Calculated properties

| Compound | Symmetry | System | Method | Remark | Result |
|---|---|---|---|---|---|
| LaCuS2 | P21/c | - | PBEsol+D3(BJ) | - | calculated widest gap near the Fermi level 1.194 eV; calculated gap between filled and empty levels 1.194 eV |
| Pt3Ni4 | R3m | - | PET-OMat-S (machine-learned potential) | - | shear modulus (Hill average) 83.77 GPa; Young's modulus (Hill average) 222.4 GPa; elastic constant C11 362.1 GPa; elastic constant C12 163.8 GPa; elastic constant C13 137.7 GPa; elastic constant C33 337.8 GPa |
| V2Ru2Ga | Cmcm | (110) surface, 5.9 Å film | DFT (LDA) | doubtful: it includes the strain energy of another functional's geometry | surface energy 3.20 J/m2 |
| Pd3Sn2S2 | I213 | neutral Sn vacancy, 28-atom cell | MVS | doubtful: the cells may differ in a second way, such as a distortion that only some of them made, so their differences needn't come from the stated change | density of states within about 0.4 eV of the Fermi level 0.322 states/eV per atom |